1. antimony tritelluride, primary Sb recoil, tetradymite, 6 × Te coordination, 140-atom box at 0 K, r2SCAN+rVV10 equilibrium lattice, recoil about 3° off [0001] and 53° off a bond, impact parameter 2.2 Å to the Te atom 4.8 Å downstream: r2SCAN molecular dynamics (remark: not checked against measurements; from the kinematics of one head-on collision with a free atom) minimum incident H ion energy to transfer the threshold displacement energy (any surviving defect) 129 eV, minimum incident He ion energy to transfer the threshold displacement energy (any surviving defect) 34.0 eV, minimum incident B ion energy to transfer the threshold displacement energy (any surviving defect) 14.0 eV, minimum incident F ion energy to transfer the threshold displacement energy (any surviving defect) 8.97 eV, minimum incident Ar ion energy to transfer the threshold displacement energy (any surviving defect) 5.63 eV, minimum incident As ion energy to transfer the threshold displacement energy (any surviving defect) 4.44 eV
2. hafnium dioxide, primary O recoil, baddeleyite, monoclinic angle β = 99°, a < b < c, 4 Hf nearest neighbours, 192-atom box at 0 K, PKA kicked along [-0.2 -0.29 -1], 33° off the direction to a bonded neighbour, path passing 0.9 Å from the O atom 2.5 Å in front: r2SCAN molecular dynamics (remark: this method missed its lab check in oxides; from the kinematics of one head-on collision with a free atom) minimum incident H ion energy to transfer the threshold displacement energy (any surviving defect) 184 eV, minimum incident He ion energy to transfer the threshold displacement energy (any surviving defect) 64.0 eV, minimum incident B ion energy to transfer the threshold displacement energy (any surviving defect) 42.6 eV, minimum incident F ion energy to transfer the threshold displacement energy (any surviving defect) 41.3 eV, minimum incident Ar ion energy to transfer the threshold displacement energy (any surviving defect) 50.2 eV, minimum incident As ion energy to transfer the threshold displacement energy (any surviving defect) 70.7 eV